[GGA-PBEsol] orthorhombic BaRh₂In₅(010) slab (Immm, #71), 15.6 Å film: near-Fermi-level density of states (DOS, window half-width ≈ 0.2 eV) = 0.528 states/eV per atom
[WC] hexagonal MgSc₂B₆(101̄0) slab (P6/mmm, #191), 18.6 Å film: near-Fermi-level density of states (DOS, window half-width ≈ 0.2 eV) = 0.234 states/eV per atom
[GGA-PBEsol] orthorhombic Ni₅Ge(110) slab (Cmme, #67), 6.0 Å film: near-Fermi-level density of states (DOS, window half-width ≈ 0.2 eV) = 1.512 states/eV per atom, spin polarization near the Fermi level = -56.13 %, largest single-site spin moment (m_max) = 0.488 μB
[r²SCAN] orthorhombic Pt₄Sn(001) slab (Imma, #74), 22.0 Å film: near-Fermi-level density of states (DOS, window half-width ≈ 0.2 eV) = 0.726 states/eV per atom
[HSE] trigonal SnTe₂(0001) slab (P3̄m1, #164), 11.3 Å film: near-Fermi-level density of states (DOS, window half-width ≈ 0.2 eV) = 0.207 states/eV per atom
[GGA-PBEsol] MgRhSb (F-43m), (110) surface, 13.1 Å film: near-Fermi-level density of states (DOS, window half-width ≈ 0.2 eV) = 0.595 states/eV per atom
[GGA-PBEsol] tetragonal CeNi₂Si₂(100) slab (I4/mmm, #139), 4.0 Å film: near-Fermi-level density of states (DOS, window half-width ≈ 0.2 eV) = 1.830 states/eV per atom
[GGA-PBEsol] tetragonal MgLaY(100) slab (I4mm, #107), 7.5 Å film: near-Fermi-level density of states (DOS, window half-width ≈ 0.2 eV) = 1.387 states/eV per atom
[AM05] tetragonal W₂Co(101) slab (I4/mcm, #140), 5.5 Å film: near-Fermi-level density of states (DOS, window half-width ≈ 0.2 eV) = 1.216 states/eV per atom
[r²SCAN+SOC] monoclinic Ag₈Sn₃(100) slab (C2/m, #12), 4.5 Å film: near-Fermi-level density of states (DOS, window half-width ≈ 0.2 eV) = 0.392 states/eV per atom
[HSE] hexagonal MgPdGa(101̄0) slab (P6̄2m, #189), 8.5 Å film: near-Fermi-level density of states (DOS, window half-width ≈ 0.2 eV) = 0.293 states/eV per atom
[GGA-PBEsol] orthorhombic ZrMoGe(100) slab (Pnma, #62), 14.0 Å film: near-Fermi-level density of states (DOS, window half-width ≈ 0.2 eV) = 0.576 states/eV per atom
[rMS-RPBEl] Mg5Zr4 (I4/mmm): near-Fermi-level density of states (DOS, window half-width ≈ 0.2 eV) = 0.656 states/eV per atom
[r²SCAN+rVV10] tetragonal PdNi₂Al₃ (P4/mmm, #123): near-Fermi-level density of states (DOS, window half-width ≈ 0.2 eV) = 0.378 states/eV per atom
[optPBE-vdW] Ir₂CoZn, (100) slab, about 9 Å thick: near-Fermi-level density of states (DOS, window half-width ≈ 0.2 eV) = 1.168 states/eV per atom, spin polarization near the Fermi level = -13.76 %, largest single-site spin moment (m_max) = 1.395 μB
[GGA-PBEsol] hexagonal Mg₃Y₃IrZn₂ (P6̄2m, #189): near-Fermi-level density of states (DOS, window half-width ≈ 0.2 eV) = 1.143 states/eV per atom
[r²SCAN] tetragonal Fe₅Co₃Pt₂(101) slab (P4/mmm, #123), 10.8 Å film: near-Fermi-level density of states (DOS, window half-width ≈ 0.2 eV) = 0.395 states/eV per atom, spin polarization near the Fermi level = -31.51 %, largest single-site spin moment (m_max) = 3.368 μB
[HSE] tetragonal Mg₃La₄Ge (P4/mmm, #123): near-Fermi-level density of states (DOS, window half-width ≈ 0.2 eV) = 0.732 states/eV per atom
[HSE12] NbPd₂, (010) slab, about 10 Å thick, with Ag for the outermost Pd: near-Fermi-level density of states (DOS, window half-width ≈ 0.2 eV) = 0.426 states/eV per atom
[HSE] orthorhombic LuAu₃(100) slab (Pmmn, #59), 4.9 Å film: near-Fermi-level density of states (DOS, window half-width ≈ 0.2 eV) = 0.268 states/eV per atom
[r²SCAN] rhombohedral RhPt₂Al₄(101̄1) slab (R3̄m, #166), 10.8 Å film: near-Fermi-level density of states (DOS, window half-width ≈ 0.2 eV) = 0.163 states/eV per atom
[GGA-PBEsol] tetragonal Y₅GeTe₄ (I4/m, #87): near-Fermi-level density of states (DOS, window half-width ≈ 0.2 eV) = 0.503 states/eV per atom, VRH shear modulus G = 34.88 GPa, E_Hill = 89.23 GPa, C11 = 140.2 GPa, C12 = 38.92 GPa, C13 = 17.20 GPa
[r²SCAN] LaGa3 (C2/m), (001) surface, 20.8 Å film: near-Fermi-level density of states (DOS, window half-width ≈ 0.2 eV) = 0.273 states/eV per atom
[GGA-PBEsol] hexagonal CaLaRh₄In₂ (P6̄m2, #187): near-Fermi-level density of states (DOS, window half-width ≈ 0.2 eV) = 0.613 states/eV per atom, VRH shear modulus G = 36.09 GPa, E_Hill = 94.07 GPa, C11 = 157.5 GPa, C12 = 70.91 GPa, C13 = 51.00 GPa
[r²SCAN+D3(BJ)] trigonal Pt₂Pd₇ (P3̄1m, #162): near-Fermi-level density of states (DOS, window half-width ≈ 0.2 eV) = 1.941 states/eV per atom
[HISS] MgMnRhPt, (110) slab, about 9 Å thick: near-Fermi-level density of states (DOS, window half-width ≈ 0.2 eV) = 0.217 states/eV per atom, spin polarization near the Fermi level = -28.65 %, largest single-site spin moment (m_max) = 4.463 μB
[DFT-LDA] AgBiSTe (P4/nmm): near-Fermi-level density of states (DOS, window half-width ≈ 0.2 eV) = 0.118 states/eV per atom
[HSE] trigonal ZrNbAlC(112̄0) slab (P3̄m1, #164), 8.0 Å film: near-Fermi-level density of states (DOS, window half-width ≈ 0.2 eV) = 0.455 states/eV per atom
[GGA-PBEsol] Sc2PdCu (P4/mmm), (110) surface, 6.9 Å film: near-Fermi-level density of states (DOS, window half-width ≈ 0.2 eV) = 0.924 states/eV per atom
[r²SCAN+rVV10] rhombohedral NiAuSn₆ (R3̄, #148): near-Fermi-level density of states (DOS, window half-width ≈ 0.2 eV) = 0.379 states/eV per atom
[HSE] CaScTaIr₂, (100) slab, about 9 Å thick: near-Fermi-level density of states (DOS, window half-width ≈ 0.2 eV) = 0.668 states/eV per atom
[r²SCAN] Ca4YIn5 (P4/mmm), (110) surface, 10.7 Å film (remark: doubtful): near-Fermi-level density of states (DOS, window half-width ≈ 0.2 eV) = 0.619 states/eV per atom